Simulation summary

Sn2Ni3Ca in P6_3/mmc
functional: r2SCAN
interband ε2 (0.5 eV): 35
interband ε2 (0.75 eV): 20
interband ε2 (1 eV): 20
interband ε2 (1.25 eV): 17
interband ε2 (1.5 eV): 15
interband ε2 (2 eV): 10